Simulation summary

We ran rev-vdW-DF2 on CH3CH(CH3)OH* → CH3CH(CH2)OH* + H* on Mo(110) precovered with 10.7 CO/nm² (simulation cell of 1.12 nm² in the surface plane) (remark: this method missed its lab check on clean surfaces' barriers; it binds differently on the clean surface) and found that its coverage-induced shift of the transition-state energy from its clean-surface value, both relative to the gas phase is 1.07 eV. When the reaction SiH(CH3)3* → Si(CH3)3* + H* on Ru(0001) precovered with 5.9 Cl per nm² (1.02 nm² cell) is calculated with rev-vdW-DF2 (remark: this method missed its lab check on clean surfaces' barriers; the clean surface's value is doubtful; it binds differently on the clean surface), the coverage-induced shift of the transition-state energy from its clean-surface value, both relative to the gas phase is -0.18 eV. We ran RPBE//rev-vdW-DF2 on the reaction IrCp(CO)2* + O* → IrCp(CO)* + CO2* on Ir(111) precovered with 5.0 O per nm² (simulation cell of 1.61 nm² in the surface plane) (remark: the clean surface's cell may differ in width; the clean surface's value is doubtful; it binds differently on the clean surface) and found that its coverage-induced shift of the transition-state energy from its clean-surface value, both relative to the gas phase is 2.42 eV. When the reaction RhCl(CO)2* + Al* → Rh(CO)2* + AlCl* on Rh(211) precovered with 5.6 Al per nm² (simulation cell of 1.07 nm² in the surface plane) is calculated with rev-vdW-DF2 (remark: this method missed its lab check on clean surfaces' barriers), the coverage-induced shift of the transition-state energy from its clean-surface value, both relative to the gas phase is 0.74 eV. We ran optB88-vdW//rev-vdW-DF2 on SiCl4* → SiCl3* + Cl* on N-precovered, Si-terminated tetragonal WSi2(112) (7.2 N/nm²) (simulation cell of 1.24 nm² in the surface plane) (remark: the same calculation in rev-vdW-DF2 missed its lab check on clean surfaces' barriers; the barrier may be too high, as the path starts above the reactants' lowest state; the saddle has no imaginary mode on a rigid slab; the surface itself rearranges; the layer rearranges into a higher form than its reference, and a lower one may exist; the clean surface's value is doubtful) and found that its coverage-induced shift of the transition-state energy from its clean-surface value, both relative to the gas phase is 0.70 eV.